crystal	space group	system	method	result
ordered TaGe$_{0.75}$Sn$_{0.25}$	#160	-	HSE	electronic density of states near the Fermi level (within about 0.2 eV) 0.544 states/eV per atom
SnPtS$_{2}$Te$_{2}$	#156	-	LDA (VWN)	electronic density of states near the Fermi level (within about 0.2 eV) 0.414 states/eV per atom
KAg$_{2}$SbSe$_{4}$	#121	+1% (100) biaxial strain, out-of-plane dimension fixed	GGA-PBEsol	electronic density of states near the Fermi level (within about 0.2 eV) 0.038 states/eV per atom; elastic strain energy 1.204 meV atom⁻¹; direction-averaged in-plane stress σ$_{ip}$ (positive for tension) 0.668 GPa
TiVInC	#187	-	r²SCAN	electronic density of states near the Fermi level (within about 0.2 eV) 0.616 states/eV per atom
Ta2Ru	I4/mmm	-	GGA-PBEsol	electronic density of states near the Fermi level (within about 0.2 eV) 0.874 states/eV per atom; average band velocity magnitude at E$_{F}$ 3.912 10⁵ m/s; intraband plasma frequency ω$_{p}$ (isotropic average) 5.790 eV; ω$_{p}$ (basal plane) 6.178 eV; c-axis Drude plasma frequency 4.925 eV; direction-averaged resistivity scaling figure of merit (ρ$_{0λ}$) 7.968 10⁻¹⁶ Ω m²
Zr$_{2}$PtAl$_{3}$	#156	using the Ti$_{2}$PtAl$_{3}$ cell parameters	r2SCAN-L	electronic density of states near the Fermi level (within about 0.2 eV) 0.751 states/eV per atom
ordered Hf$_{0.5}$Ti$_{0.5}$MoN	#6	using the HfZr$_{2}$TiN$_{2}$ cell parameters	r2SCAN+SOC	electronic density of states near the Fermi level (within about 0.2 eV) 0.665 states/eV per atom
Fe$_{2}$CoMn$_{2}$Ni	#99	-	MS1	electronic density of states near the Fermi level (within about 0.2 eV) 0.602 states/eV per atom; spin polarization near E$_{F}$ -43.09 %; largest single-site spin moment (m$_{max}$) 3.590 Bohr magnetons